| compound | system | method | remark | result |
|---|---|---|---|---|
| a-In–Ga–Zn–O with cation ratio In:Ga:Zn = 10:1:1 | O atom (bonded to 4 In; 3.29 Å from the defect) at an O vacancy (charge 0; the missing O was bonded to 4 In; nearest metals In at 1.9 Å, In at 2.1 Å, In at 2.3 Å, In at 2.3 Å and In at 3.4 Å) | r2SCAN | such values missed their lab check; a learned potential made the glass | NQCC C_Q for ¹⁷O -1.59 MHz; asymmetry ηQ of the quadrupole coupling tensor 0.86 |
| amorphous oxide of In and Zn in the atomic ratio 1:1 | O atom (bonded to 3 In and 1 Zn at 2.06 to 2.30 Å), quenched, defect-free, sample ID 3 | LAK on r2SCAN geometries | such values missed their lab check; a learned potential made the glass | NQCC C_Q for ¹⁷O -2.68 MHz |
| a-In–Ga–Zn–O with cation ratio In:Ga:Zn = 1:4:1 | O atom (bonded to 1 In and 2 Ga; to 1 In and 1 Ga without the defect; 2.62 Å from the defect) at interstitial H (charge -1; as H on metal; nearest metals Ga at 1.6 Å, Ga at 2.5 Å, In at 2.7 Å, Ga at 2.9 Å and Ga at 3.4 Å) | LAK on r2SCAN geometries | such values missed their lab check; a learned potential made the glass; usually not the lowest form at this charge | NQCC C_Q for ¹⁷O 3.93 MHz |
| amorphous In-Ga-Zn oxide (In:Ga:Zn = 2:1:1) | O atom (bonded to 1 In, 1 Ga and 1 Zn; 3.97 Å from the defect) at interstitial H (charge +1; as a hydroxyl; nearest metals Zn at 2.2 Å, Ga at 2.4 Å, Zn at 2.4 Å, In at 2.6 Å and In at 2.8 Å) | HSE06 on r2SCAN geometries | such values missed their lab check; a learned potential made the glass | NQCC C_Q for ¹⁷O 4.67 MHz |
| a-In–Ga–Zn–O with cation ratio In:Ga:Zn = 2:1:2 | O atom (bonded to 1 In, 1 Ga and 1 Zn; 3.54 Å from the defect) at interstitial H (charge -1; as a hydroxyl; nearest metals Zn at 2.6 Å, In at 2.7 Å, In at 2.7 Å, Zn at 2.9 Å and In at 2.9 Å) | LAK on r2SCAN geometries | such values missed their lab check; a learned potential made the glass; it may ionize in a larger cell; metals trap two of the electrons, and in HSE06 such forms are almost never as stable as charge +1 | NQCC C_Q for ¹⁷O 3.90 MHz |
| amorphous In-Zn oxide (In:Zn = 1:2) | O atom (bonded to 2 In and 2 Zn at 1.99 to 2.23 Å) (the higher in coupling of 2 such), defect-free, quenched sample 1 | LAK on r2SCAN geometries | such values missed their lab check; a learned potential made the glass | NQCC C_Q for ¹⁷O 2.45 MHz |
| amorphous In-Ga-Zn oxide (In:Ga:Zn = 1:2:1) | O atom (bonded to 1 In, 2 Ga and 1 Zn; 3.61 Å from the defect) at interstitial H (charge +1; as a hydroxyl; nearest metals Ga at 2.3 Å, Zn at 2.4 Å, Ga at 2.5 Å, Zn at 2.7 Å and Ga at 2.9 Å) | LAK on r2SCAN geometries | such values missed their lab check; a learned potential made the glass | NQCC C_Q for ¹⁷O -2.50 MHz |
| amorphous-phase InGaZnO₄ | O atom (bonded to 2 In and 2 Zn; 3.14 Å from the defect) at interstitial H (charge +1; as a hydroxyl; nearest metals In at 2.5 Å, Ga at 2.5 Å, Zn at 2.5 Å, In at 2.5 Å and In at 3.0 Å) | LAK on r2SCAN geometries | such values missed their lab check; a learned potential made the glass | NQCC C_Q for ¹⁷O -1.24 MHz |
| a-In–Ga–Zn–O with cation ratio In:Ga:Zn = 2:3:1 | O atom (bonded to 1 In, 1 Ga and 1 Zn; 2.75 Å from the defect) at interstitial H (charge +1; as a hydroxyl; nearest metals In at 2.7 Å, In at 2.8 Å, In at 2.9 Å, In at 2.9 Å and In at 3.0 Å) | LAK on r2SCAN geometries | such values missed their lab check; a learned potential made the glass | NQCC C_Q for ¹⁷O 5.05 MHz |
| amorphous In-Ga-Zn oxide (In:Ga:Zn = 2:2:1) | O atom (bonded to 3 Ga at 1.84 to 1.96 Å), defect-free, quenched sample 1 | r2SCAN | such values missed their lab check; a learned potential made the glass | NQCC C_Q for ¹⁷O 5.16 MHz; asymmetry ηQ of the quadrupole coupling tensor 0.47 |
| amorphous-phase Ga₂O₃ | O atom (bonded to 3 Ga; 2.89 Å from the defect) at an O vacancy (charge 0; the missing O was bonded to 3 Ga; nearest metals Ga at 1.4 Å, Ga at 1.6 Å, Ga at 2.1 Å, Ga at 3.0 Å and Ga at 3.4 Å) | r2SCAN | such values missed their lab check; a learned potential made the glass | NQCC C_Q for ¹⁷O 4.96 MHz; asymmetry ηQ of the quadrupole coupling tensor 0.53 |
| a-In–Ga–Zn–O with cation ratio In:Ga:Zn = 1:1:4 | O atom (bonded to 1 In and 3 Zn; 3.79 Å from the defect) at interstitial H (charge -1; as H on metal; nearest metals Ga at 1.5 Å, Ga at 2.3 Å, Zn at 2.5 Å, Zn at 3.0 Å and Ga at 3.1 Å) | LAK on r2SCAN geometries | such values missed their lab check; a learned potential made the glass; usually not the lowest form at this charge | NQCC C_Q for ¹⁷O 1.75 MHz |
| a-In–Ga–Zn–O with cation ratio In:Ga:Zn = 4:2:3 | O atom (bonded to 2 In and 1 Ga at 2.03 to 2.16 Å), quenched, defect-free, sample ID 2 | HSE06 on r2SCAN geometries | such values missed their lab check; a learned potential made the glass | NQCC C_Q for ¹⁷O 4.43 MHz |
| amorphous In-Ga oxide (In:Ga = 1:2) | O atom (bonded to 3 Ga at 1.82 to 1.91 Å), defect-free, quenched sample 1 | HSE06 on r2SCAN geometries | such values missed their lab check; a learned potential made the glass | NQCC C_Q for ¹⁷O 5.86 MHz |
| amorphous oxide of In and Ga in the atomic ratio 3:1 | O atom (bonded to 4 In at 2.13 to 2.19 Å), quenched, defect-free, sample ID 3 | HSE06 on r2SCAN geometries | such values missed their lab check; a learned potential made the glass | NQCC C_Q for ¹⁷O -1.53 MHz |
| amorphous oxide of In and Zn in the atomic ratio 1:3 | O atom (bonded to 1 In and 3 Zn at 1.96 to 2.08 Å), quenched, defect-free, sample ID 1 | HSE06 on r2SCAN geometries | such values missed their lab check; a learned potential made the glass | NQCC C_Q for ¹⁷O 2.86 MHz |